Calculated properties

| Crystal | Symmetry | Case | Method | Remark | Result |
|---|---|---|---|---|---|
| LaB$_{6}$ | Pm$\bar{3}$m, cubic | - | r²SCAN | - | density of electronic states g(E) within roughly 0.4 eV on either side of the Fermi level 0.128 states/eV per atom |
| ThTiB$_{4}$ | Cmmm, orthorhombic | Hf-on-Th substitution, 1 in 4 | r2SCAN+SOC | - | density of electronic states g(E) within roughly 0.4 eV on either side of the Fermi level 0.269 states/eV per atom |
| HfSi$_{2}$ | C2/c, monoclinic | As-on-Si substitution (next to 4 Hf and 4 Si), 1 in 20 | PW91 | - | density of electronic states g(E) within roughly 0.4 eV on either side of the Fermi level 0.281 states/eV per atom |
| Nb$_{2}$CSn MAX phase | - | neutral Nb vacancy, 32-atom cell | PBEsol | - | density of electronic states g(E) within roughly 0.4 eV on either side of the Fermi level 0.516 states/eV per atom |
| W$_{2}$MoS$_{3}$O$_{6}$ | Cmmm, orthorhombic | - | PBE | - | density of electronic states g(E) within roughly 0.4 eV on either side of the Fermi level 0.351 states/eV per atom |
| PbSi$_{3}$C$_{3}$Sn | - | P-on-C substitution (site 1 of 3) in a sheet, 16.7% P | vdW-DF | doubtful | density of electronic states g(E) within roughly 0.4 eV on either side of the Fermi level 0.103 states/eV per atom |
| anti-CdI2-type CTa$_{2}$ | - | - | WC | - | density of electronic states g(E) within roughly 0.4 eV on either side of the Fermi level 0.292 states/eV per atom |
| Ir$_{2}$NbVO$_{8}$ | Pmmm, orthorhombic | N-on-O substitution (next to 1 Ir and 2 Nb), 1 in 16 | LDA | - | density of electronic states g(E) within roughly 0.4 eV on either side of the Fermi level 0.457 states/eV per atom; spin polarisation in the vicinity of the Fermi level 22.81 %; total spin magnetic moment of the cell 1.337 μ_B; maximum local spin moment 0.758 μ_B |
| TiNb3Al2C2 | P3m1 | N substituting for C (next to 3 Nb and 3 Ti), 1 in 8 | r²SCAN | - | density of electronic states g(E) within roughly 0.4 eV on either side of the Fermi level 0.354 states/eV per atom |
| HfNbCN | R3m, rhombohedral | - | LDA | - | density of electronic states g(E) within roughly 0.4 eV on either side of the Fermi level 0.321 states/eV per atom |
| Nb2CS2 | R-3m | Cl substituting for S, 1 in 14 | r2SCAN+rVV10 | - | density of electronic states g(E) within roughly 0.4 eV on either side of the Fermi level 0.285 states/eV per atom |
| SnSi$_{3}$CGe$_{3}$ | P3m1, trigonal | neutral Ge vacancy (site 2 of 3), 32-atom cell | GFN1-xTB (tight binding) | - | density of electronic states g(E) within roughly 0.4 eV on either side of the Fermi level 0.254 states/eV per atom |
| PbSiGe$_{2}$ | R3m, rhombohedral | Ga-on-Pb substitution, 25% Ga | PBEsol | - | density of electronic states g(E) within roughly 0.4 eV on either side of the Fermi level 0.179 states/eV per atom |
| MoNbSe$_{4}$ | P$\bar{6}$m2, hexagonal | Bi-on-Mo substitution, 1 in 4 | PBE | doubtful | density of electronic states g(E) within roughly 0.4 eV on either side of the Fermi level 0.597 states/eV per atom |
| Nb$_{3}$CN$_{2}$ | R32, rhombohedral | - | LDA | - | density of electronic states g(E) within roughly 0.4 eV on either side of the Fermi level 0.394 states/eV per atom |
| TiMo$_{7}$N$_{8}$ | P3m1, trigonal | - | PBE | - | density of electronic states g(E) within roughly 0.4 eV on either side of the Fermi level 0.465 states/eV per atom |
| EuGaAl$_{2}$As | P3m1, trigonal | Hg-on-Al substitution (7-fold site), 1 in 12 | r²SCAN | doubtful | density of electronic states g(E) within roughly 0.4 eV on either side of the Fermi level 0.600 states/eV per atom; spin polarisation in the vicinity of the Fermi level 66.21 % |
| Ti$_{2}$AlN | P6$_{3}$/mmc, hexagonal | Ga-on-Al substitution, 12.5% Ga | r²SCAN | - | density of electronic states g(E) within roughly 0.4 eV on either side of the Fermi level 0.424 states/eV per atom |
| HfZrTiN$_{3}$ | C2, monoclinic | S-on-N substitution (site 3 of 3), 1 in 15 | r²SCAN | - | density of electronic states g(E) within roughly 0.4 eV on either side of the Fermi level 0.387 states/eV per atom |
| La$_{2}$TiMoN$_{4}$ | P$\bar{6}$m2, hexagonal | neutral Mo vacancy, 32-atom cell | PBEsol | - | density of electronic states g(E) within roughly 0.4 eV on either side of the Fermi level 0.362 states/eV per atom |
| ZrMoN$_{2}$ | P$\bar{6}$m2, hexagonal | O-on-N substitution, 1 in 18 | PBEsol | - | density of electronic states g(E) within roughly 0.4 eV on either side of the Fermi level 0.521 states/eV per atom |
| VO$_{2}$(R) | - | neutral vanadium vacancy, 24-atom cell | LDA | doubtful | density of electronic states g(E) within roughly 0.4 eV on either side of the Fermi level 0.406 states/eV per atom |
| rocksalt ScP | Fm$\bar{3}$m, cubic | - | LDA | - | density of electronic states g(E) within roughly 0.4 eV on either side of the Fermi level 0.148 states/eV per atom |
| Ta$_{2}$NbAlCN$_{3}$ | Pmm2, orthorhombic | - | r²SCAN | - | density of electronic states g(E) within roughly 0.4 eV on either side of the Fermi level 0.275 states/eV per atom |
| VNbS4 | P-6m2 | Ti substituting for V, 1 in 4 | PBE+D3(BJ) | - | density of electronic states g(E) within roughly 0.4 eV on either side of the Fermi level 0.563 states/eV per atom; spin polarisation in the vicinity of the Fermi level 9.01 %; total spin magnetic moment of the cell 2.975 μ_B; maximum local spin moment 0.869 μ_B |
| TaAl$_{4}$ | C2/m, monoclinic | - | PBE | - | density of electronic states g(E) within roughly 0.4 eV on either side of the Fermi level 0.504 states/eV per atom; highest phonon frequency at q = 0 for the cell used in the calculation 359.2 cm^-1 |
| Ag$_{6}$AlSb | Pmm2, orthorhombic | - | rSCAN | - | density of electronic states g(E) within roughly 0.4 eV on either side of the Fermi level 0.241 states/eV per atom |
| MoAlB MAB phase | - | neutral Al-on-B antisite defect, 30-atom cell | r²SCAN | - | density of electronic states g(E) within roughly 0.4 eV on either side of the Fermi level 0.200 states/eV per atom |
| PtNi$_{3}$Si$_{4}$ | Pmc2$_{1}$, orthorhombic | - | r²SCAN | - | density of electronic states g(E) within roughly 0.4 eV on either side of the Fermi level 0.268 states/eV per atom |
| LaRuSi | P4/nmm, tetragonal | Ni-on-Ru substitution, 1 in 8 | PBE | - | density of electronic states g(E) within roughly 0.4 eV on either side of the Fermi level 0.613 states/eV per atom |
| Ti$_{3}$Co$_{3}$Ge$_{2}$Si | P3, trigonal | neutral C interstitial, 27-atom cell | LDA | - | density of electronic states g(E) within roughly 0.4 eV on either side of the Fermi level 0.726 states/eV per atom |
| TaWS$_{2}$Se$_{2}$ | P3m1, trigonal | Nb-on-Ta substitution, 1 in 4 | PBE+D3(BJ) | - | density of electronic states g(E) within roughly 0.4 eV on either side of the Fermi level 0.359 states/eV per atom |